r2SCAN+D3(BJ) predicts that a neutral hydrogen interstitial (H_i) in MoTi4Si3 (Cmmm) (calculated in a cell of 32 atoms) has a D(E) averaged from about 0.4 eV below to about 0.4 eV above E_F of 0.691 states/eV per atom.

OFR2 predicts that a neutral La vacancy in LaPtAs (P63/mmc) (24-atom cell) has a D(E) averaged from about 0.4 eV below to about 0.4 eV above E_F of 0.432 states/eV per atom.

DFT (LDA) gives neutral strontium on the tantalum site (Sr_Ta) (site 1 of 2) in Ta3Sr2NaO9 (P-3m1) (calculated in a cell of 45 atoms) (remark: doubtful: the average over energy may be far from the value at the Fermi level itself, and can even change the other way) a D(E) averaged from about 0.4 eV below to about 0.4 eV above E_F of 0.136 states/eV per atom.

AM05 predicts that Al2Mg6Sr (P4/mmm) has a D(E) averaged from about 0.4 eV below to about 0.4 eV above E_F of 0.422 states/eV per atom.

HISS predicts that a neutral In-on-Ba antisite (18-fold site) in Ba3In5 (P63/mmc) (32-atom cell) has a D(E) averaged from about 0.4 eV below to about 0.4 eV above E_F of 0.439 states/eV per atom.

SG4 gives Ga9Zn2Ca3 (C2/m) a D(E) averaged from about 0.4 eV below to about 0.4 eV above E_F of 0.337 states/eV per atom.

TM gives silicon on the carbon site (Si_C) (site 3 of 3) in Ti4Hf4C5 (R3m) (1 of 10 replaced) a D(E) averaged from about 0.4 eV below to about 0.4 eV above E_F of 0.485 states/eV per atom.

DFT-HSE06 predicts that Cu2NiPt (I4/mmm) (remark: doubtful: the cells may be in different spin or electronic states, so their differences needn't come from the stated change) has a D(E) averaged from about 0.4 eV below to about 0.4 eV above E_F of 0.496 states/eV per atom.